[r2SCAN+rVV10] CuCl₂ bulk phase in C2/m, etch reaction CuCl2(s) + 2 H2(g) → CuH2(g) + 2 HCl(g): ΔE_overall per atom removed = 4.55 eV
[transition-state theory on ωB97M-V//r2SCAN+rVV10 with a CCSD(T) cluster correction] α-cristobalite SiO₂(101) with 4.9 single Si-OH groups per nm², reaction O-SiMe2(NMe2)* + NH2 → O-SiMe2(NMeCH2)* + NH3 (hydrogen abstraction by a radical; following O-H* + SiMe2(NMe2)2 → O-SiMe2(NMe2)* + HNMe2; the grafted Si is bonded to one O of the surface), 1.63 nm² simulation cell (remark: not checked against measurements; depends on whether the radical takes a hydrogen bond): lg(r/s⁻¹) per free surface site, gas → TS, 1 Torr, 100 °C = -0.4, lg(r/s⁻¹) per free surface site, gas → TS, 1 Torr, 200 °C = 0.4, lg(r/s⁻¹) per free surface site, gas → TS, 1 Torr, 300 °C = 0.9, lg(r/s⁻¹) per free surface site, gas → TS, 1 Torr, 400 °C = 1.3